PBE predicts that hexagonal WVS4 (P-6m2) (-3% equibiaxial strain in (0001), other strain components zero) has a calculated band-gap energy of 0.00 eV.